1. atomic Cl adsorbed on amorphous Si2N2O with 1.7 NH2, 3.4 OH and 3.4 NH per nm², coverage 0.85 per nm²: r²SCAN+rVV10 (remark: one small patch, and a learned potential made the glass; the surface is metastable, as it has a lower form) shortest interfacial Cl-N bond, adsorbate Cl to substrate N 2.53 angstrom, shortest O-H···Cl hydrogen bond length, from surface H to acceptor Cl 2.39 angstrom